Simulation summary

A Ta atom (in C6H18N3Ta; bonded to 3 N, and to O of the surface) of the adsorbed product of the step O-Ta(NMe2)4* + H → O-Ta(NMe2)3* + HNMe2 (earlier: Ta(NMe2)5 binds at O-H and loses NMe2 as HNMe2) on α-cristobalite SiO2(101) with 4.9 single silanols per nm² (coverage 0.61 per nm²) was studied in r2SCAN+rVV10 (remark: the product may have lower forms), where its shortest Ta–N bond equals 1.97 Å, its distance from Ta to its farthest bonded N neighbor equals 2.04 Å, its adsorbate–substrate bond distance d(Ta–O) equals 1.93 Å and its vertical distance above the highest heavy atom of the adsorbate-free surface equals 1.8 Å. Within r2SCAN+rVV10, a surface Ta atom (bonded to 5 N, and to Cl and Ti of the adsorbate; 0.5 Å below the adsorbate-free surface's top heavy atom; one of 2 alike) beside intact adsorbed TiCl4 on bare cubic TaN(100), distorted (coverage 0.65 per nm²) (remark: the thin slab distorts; the surface is metastable, as it has a lower form) is found to have a shortest Ta–N bond of 2.22 Å, a distance from Ta to its farthest bonded N neighbor of 2.32 Å, a Ta–Cl bond length to the adsorbate of 2.47 Å and a Ta–Ti bond length to the adsorbate of 2.79 Å.